First-principles data

Ti3B4 [Immm] by GGA-PBEsol -> ρ_calc 4.66 g/cm³, formation energy with respect to competing phases -3 meV per atom, D(E_F) 0.32 per eV per atom [experimental value: density = 4.558 g/cm³ (X-ray density)]
PdSn7Si16O48 [P2] by r²SCAN -> ΔH_f -2.51 eV per atom
(1 1 2) Co5Si surface [P4/mmm] by r²SCAN -> surface energy 2.18 J m-2
PdTiO3 [R-3] by r2SCAN+U -> ΔH_f -2.03 eV per atom
HfIrGa5 [P4/mmm], (102) surface by r²SCAN -> surface energy 1.05 J m-2
SbP8 [C2/m] by r2SCAN+rVV10 -> Wulff shape elongation 1.08, particle flatness (Wulff model) 3.33, Wulff area ratio A_{hkl}/A_total for the dominant form 60 %, mean surface energy of the equilibrium morphology 0.41 J m-2, energy of formation for a particle 5 nanometres in size 0.113 eV per atom, degree of sphericity of the equilibrium crystal habit 0.71
(0001) CsZr4N5 surface [R-3m] by GGA-PBEsol -> E_vac − E_F 1.95 eV
(1 0 3) NiCu2Zn2 surface [I4/mmm], treated as non-magnetic by r²SCAN -> E_vac − E_F 4.56 eV
AlPO4 [R-3] by r2SCAN+rVV10 -> calculated band gap E_g 5.96 eV [experimental value: AlPO4 (phase not stated): optical gap = 8.1 eV]
(1 1 2) VSeS surface [Imma] by r²SCAN (remark: perhaps lowered by a distortion) -> surface energy 0.29 J m-2
LiMgCdGaO4 [Pc], Li-site vacancy (V_Li) by the study of a defect (r2SCAN, against HSE06's band edges, with one trapped carrier's self-interaction removed) -> E_form (mid-gap Fermi level, growth conditions favoring the defect) 2.15 eV
KNaNiP2 [Fmmm] by r²SCAN -> V/N 20.6 Å^3/atom